Calculated properties

compound & space group & case & functional & remark & result \\
\hline
amorphous Ga-Zn oxide (Ga:Zn = 1:2) & - & O atom (bonded to 1 Ga and 2 Zn; 2.80 Å from the defect) at interstitial H (charge +1; as a hydroxyl; nearest metals Zn at 2.4 Å, Zn at 2.4 Å, Zn at 2.4 Å, Ga at 2.6 Å and Zn at 2.8 Å) & HSE06 on r2SCAN geometries & such values missed their lab check; a learned potential made the glass; includes a lasting rearrangement of the glass & ¹⁷O quadrupolar coupling constant C_Q 5.23 MHz \\
additional H atom in a-W$_{36}$Si$_{14}$N$_{50}$ & - & in one cell, at the most stable site, with nearby atoms N 1.03, Si 2.31, W 2.59 Å away, without zero-point energy & r2SCAN & not checked against measurements; a learned potential made the glass & dissolution energy per atom from gaseous H$_2$ at the most stable site -0.39 eV \\
In-Ga-Zn oxide (amorphous, 3:1:2 metal atomic ratio) & - & O atom (neighbours Ga at 1.87 Å (which has 4 O), Zn at 1.97 Å (4 O), In at 2.13 Å (5 O)), defect-free, quenched sample 5, 1 eV broadening, energy scale calibrated to ZnO's measured peak & r2SCAN with a full core hole & not checked against measurements; a learned potential made the glass & σ$_{peak}$ (O K-edge absorption, 1st of 3 peaks) 1.02 Mb; maximum cross-section σ$_{max}$ of O K-edge absorption peak 2 of 3 0.78 Mb; absolute height of the 3rd of 3 oxygen K-edge absorption peaks 0.44 Mb \\
bare MgO(100) surface & - & ligand transfer O* + Hacnac → O-H* + acnac* (acnac = 4-iminopent-2-en-2-olate), which hands acnac to a top Mg atom (originally bonded to 5 O), 1.41 nm² cell & RPBE//r2SCAN+rVV10 & not checked against measurements; the ligand ends on another atom & activation energy E$_a$, referenced to the adsorbed state 0.40 eV; transition-state energy vs. reactants at infinite separation 0.46 eV; reverse activation barrier, E$_a$,rev 0.12 eV; overall barrier (largest rise from any state to a later one) 0.46 eV \\
gas-phase reaction Hf(CH3)2Cp2 + Si(OH)(OSiH3)3 → Hf(CH3)2Cp(OH) + Si(OSiH3)3(cyclo[CHCHCHCHCH]) & - & second reactant: a molecular model of a lone silanol; surface modeled: silica & ωB97X-D3(BJ) & - & length of the first reactant's hafnium–carbon bond undergoing reaction 2.50 Å; Mayer bond order of the reacting Hf-C bond in the first reactant 1.67; Hirshfeld charge of Hf in the first reactant 0.53 e; reacting Si-O bond distance in reactant 2 1.63 Å; Mayer bond order of the reacting Si-O bond in the second reactant 1.34; Hirshfeld partial charge on Si at the reaction site of the second reactant 0.61 e \\
wurtzite GaN & - & germanium-fluorine pair (Ge$_{Ga}$–F$_{N}$), net spin 1 μB at charge +2 and 0 μB at charge +1 & r2SCAN + one-dimensional multiphonon theory with HSE06 coupling & one charge is never the lowest (negative U); the pair isn't bound at some charges; such values missed their lab check badly, and real capture can be far faster & electron capture cross-section σ$_n$ at 300 K via direct multiphonon emission, defect charge q = +2 before capture 1.2e-13 cm²; hole capture cross-section σ$_p$ at 300 K via direct multiphonon emission, defect charge q = +1 before capture 5e-17 cm² \\
monoclinic β polymorph of Ga$_2$O$_3$ (C2/m) with Ga-site Se doping (site fraction 4.17%, dopant density 1.6×10²¹/cm³) & - & periodic array of neutral dopants, site beside 4 O, at the undoped r2SCAN lattice, site symmetry m, no spin-orbit coupling & LAK on r2SCAN geometries & not checked against measurements; another form is close in energy, and other methods may prefer it; other states lie between the host-like edges & theoretical doped-supercell band gap (filled to empty bands, sampled k-points) 1.551 eV \\
a-HfO$_2$ (6.7 F/nm²) & - & surface Hf atom (bonded to 6 O, and to F of the adsorbate; 3.7 Å below the adsorbate-free surface's top heavy atom) beside intact adsorbed MoF6, coverage 0.84 per nm² & HSE06 ΔSCF on r2SCAN+rVV10 geometries & its lab check passed, but had no case like this; one small patch, and a learned potential made the glass; the surface is metastable, as it has a lower form; a bond of the surface opens; less sure for a transition metal in a compound & Hf 4f7/2 BE shift from the substrate signal 0.29 eV \\
amorphous InGaZnO4 with 6.9 OH per nm² & - & band of the bend of OH bonded to Ga and In (the higher in wavenumber of 2 such; one mode per cell) at the reacting site after the step O-H* + HfCl4 → O-HfCl3* + HCl, 1.2 nm² cell & PBEsol & not checked against measurements; one small patch, and a learned potential made the glass; the product may have lower forms; rough, from few k-points & integrated IR absorption intensity per cell, summed over both in-plane polarisations 100 km/mol \\
zinc-blende GaAs & F-43m & C on As's site next to a vacancy of As, charge +1, spin 1/2, about Cs symmetry, nucleus: Ga with 4 As at 2.45 to 2.47 Å, 3.99 Å from the atom with the most spin & HSE06 & this charge is never the stable one & N↑ − N↓ in the atom's Voronoi cell 0.015 electrons; integrated s spin density inside the atomic PAW sphere 0.003 electrons; PAW-sphere p spin population of the atom 0.008 electrons; atomic d spin population ρ$_d$ (PAW sphere) 0.002 electrons \\
α-cristobalite SiO$_2$(101) surface with 4.9 single silanol groups per nm² & - & Si atom (in a molecule with no bond to the surface; bonded to O and 3 C) of intact adsorbed SiMe3(OH), coverage 0.61 per nm² & HSE06 ΔSCF on r2SCAN+rVV10 geometries & not checked against measurements & core-level Si 2p3/2 binding-energy shift (relative to Si bonded to O and 3 C in gaseous SiMe3(OH)) 0.15 eV \\
Ti at the Ir(111)/bilayer graphene coincidence interface & - & one solute atom per 0.83 nm², matched at 13:16 surface cells, rotated by 13.9°, graphene strained by -0.5% and -0.5% & r2SCAN+rVV10 & not checked against measurements; an idealized interface, with no sites tried inside the graphene & free-surface segregation energy from a substitutional site in bulk Ir (negative if bound) (solute on the graphene fracture surface) 6.22 eV \\
reaction Ru(acac)* → Ru(CH3C(O)CHC(CH2)O)* + H* on Al/Ru-terminated RuAl(110) & - & acac: acetylacetonate & optB88-vdW//rev-vdW-DF2 & the same calculation in rev-vdW-DF2 missed its lab check & barrier height from the adsorbed reactant to the transition state 0.36 eV \\
corundum (Al$_2$O$_3$) & - & zinc-zinc pair (Zn$_{Al}$–Zn$_{Al}$), charge +1, spin 3/2, about C1 symmetry, nucleus: O with 3 Al at 1.89 to 1.96 Å and 1 Zn at 2.14 Å, 2.48 Å from the atom with the most spin & PBEsol on HSE06 geometries & the ground state is unsure & isotropic ¹⁷O HFCC -6.41 MHz; A$_{dip}$(¹⁷O) (A∥ = A$_{iso}$ + 2A_dip) -14.7 MHz; ¹⁷O quadrupole coupling constant -4.19 MHz; N↑ − N↓ in the atom's Voronoi cell 0.280 electrons \\
Zn at the Σ3 symmetric tilt boundary with (111) boundary plane and [1$\bar{1}$0] tilt axis in fcc Ir & - & one solute atom per 0.77 nm² & r2SCAN & not checked against measurements & solute energy at the most stable free-surface site on either side of the fracture, relative to substitutional solution in bulk Ir (negative = segregates) -0.62 eV \\
WOCl$_4$* → WOCl$_3$* + Cl* over Si-terminated tetragonal WSi$_2$(112) in the presence of 4.8 CH$_3$ per nm² & - & 1.24 nm² cell & optB88-vdW//rev-vdW-DF2 & the same calculation in rev-vdW-DF2 missed its lab check on clean surfaces' barriers; includes a transfer of charge that depends on the cell, and is probably overstated; the surface itself rearranges; the layer rearranges into a higher form than its reference, and a lower one may exist; DFT didn't follow the whole path & barrier height from the adsorbed reactant to the transition state 1.50 eV \\
CoAl growth by thermal ALD on mixed Al/Co-terminated CoAl(110) with the pulse sequence Co(iPrDAD)2–Al(CH$_3$)$_2$Cl–H$_2$ & - & doses: 10 Pa for 2 s then 100 Pa for 10 s then 100 Pa for 10 s, with 5 s purges, iPr-dad: 1,4-diisopropyl-1,4-diazabutadiene & a mean-field microkinetic model on rev-vdW-DF2 (worse than guessing on published processes) & this model missed its lab check; the model has no sink for the precursor's carbon, so any that stays limits growth; self-limited growth, with solid AlN favoured & net growth per cycle (GPC) of Al at 300 °C 0.24 atoms/nm²; net growth per cycle (GPC) of Co at 300 °C 0.23 atoms/nm² \\
elementary step cyclo[C(CH$_3$)(SiCl$_3$)CHCHCHCH]* → (MeCp)* + SiCl$_3$* on Si-terminated (210) HfSi in the b < c < a axis convention & - & - & harmonic transition-state theory on RPBE//rev-vdW-DF2 & - & log10(k$_{rev}$/s⁻¹) at 300 °C, per site at unit coverages -15.1; base-10 logarithm of the reactive sticking coefficient at 300 °C -18.6 \\
ordered Mg$_{0.5}$Zn$_{0.5}$O & Pmc2$_1$ & cerium substituting for magnesium (Ce$_{Mg}$), an ordered alloy & DD-RSH-CAM & not checked against measurements & ZPL energy for hole capture by the +1 charge state 3.13 eV; relaxation energy for hole capture in charge state +1 1.36 eV; average phonon energy ⟨ħω⟩ for hole trapping at a defect of charge +1 71 meV; lower limit on the Huang–Rhys factor for hole capture by a center of charge +1 19.3; classical activation energy for non-radiative capture of a hole by the defect with charge +1 0.57 eV; photoluminescence peak energy for radiative recombination of a valence-band hole with the defect in charge state +1 1.77 eV \\
Pd monomer at a close-packed step on Au(100) & - & - & RPBE & the same calculation in r2SCAN+rVV10 missed its lab check on barriers & migration barrier on the upper terrace, by hopping 0.759 eV; hopping activation energy along the base of the step 0.421 eV; step-down diffusion barrier via the hopping mechanism, relative to the upper-edge site 0.898 eV; Ehrlich–Schwöbel barrier via hopping (saddle-point energy at the step minus that on the terrace) 0.084 eV; step-descent barrier by exchange, from the upper step edge 0.386 eV; E$_{ES}$ (exchange), descent saddle relative to terrace saddle -0.429 eV \\
the reaction HfI4* → HfI3* + I* on Hf/N-terminated HfN(100) & - & - & harmonic transition-state theory on optB88-vdW//rev-vdW-DF2 & the same calculation in rev-vdW-DF2 missed its lab check on barriers & log10(k$_f$/s⁻¹) at 200 °C 5.7; log10(k$_f$/s⁻¹) at 300 °C 7.0; log10(k$_f$/s⁻¹) at 400 °C 7.9; log10(k$_{rev}$/s⁻¹) at 300 °C, per site at unit coverages 10.2; base-10 logarithm of the reactive sticking coefficient at 300 °C 0.0 \\
borophosphosilicate glass with a 3:2:14 molar ratio of boron to phosphorus to silicon (model composition Si$_{28}$B$_6$P$_4$O$_{75}$) & - & reaction Si-O + CH3OH → Si-OCH3 + H-O of one molecule with one Si-O bond, at one 1.64 Å bond picked for a low product, with the attacked Si bonded to 4 O, and the leaving O to 1 P and 1 Si at an angle of 137° to the bond & PBE0-D3(BJ) on r2SCAN+rVV10 geometries & the glass is a bond-switching model & theoretical HOMO–LUMO gap at Γ of the initial molecule-free cell 7.63 eV; theoretical E$_g$(Γ) of the cell in the reactant complex 7.17 eV; theoretical supercell bandgap at the Γ point in the transition state 7.46 eV; theoretical product-state energy gap of the cell at the Gamma point 7.62 eV \\
In-site As near the HfO$_2$/InAs(001) interface with indium-terminated InAs & - & 6.7 Å into the InAs from interface 2, the lower cation-terminated (001) face of InAs against HfO2, at a site bonded to 4 As & TASK & one site in one model; the same calculation in HSE06 missed its lab check & E(+2/+1) − E$_V$, with E$_V$ of InAs 0.29 eV; E(+1/0) − E$_V$, with E$_V$ of InAs 0.57 eV \\
cation-codoped polar orthorhombic Hf$_{0.5}$Zr$_{0.5}$O$_2$ containing Ge (6.25% of cation sites) and Ti (6.25% of cation sites) & - & stress-free, one quasi-random Hf14Zr14Ge2Ti2O64 cell, uniform polarization reversal with the polar and spacer layers swapping roles & r2SCAN+rVV10 & - & average anion displacement relative to the cations 0.438 Å; path-averaged Z* per anion -1.93 e \\